{"formula": "thermal ALD of Mo on Mo(110) from MoH2Cp2, then chd", "case": "doses: 10 Pa for 2 s then 100 Pa for 10 s, with 5 s purges, chd: 1,3-cyclohexadiene", "xc": "a mean-field microkinetic model on optB88-vdW//rev-vdW-DF2 (worse than guessing on published processes)", "remark": "this model missed its lab check; the model has no sink for the precursor's carbon, so any that stays limits growth; no growth of Mo, with solid C favoured; that may be false, as this functional puts deposition too far uphill", "net growth per cycle of molybdenum at a deposition temperature of 100 °C [atoms/nm²]": 0.00, "net growth per cycle of molybdenum at a deposition temperature of 200 °C [atoms/nm²]": 0.00, "net growth per cycle of molybdenum at a deposition temperature of 300 °C [atoms/nm²]": 0.00, "net growth per cycle of molybdenum at a deposition temperature of 400 °C [atoms/nm²]": 0.00}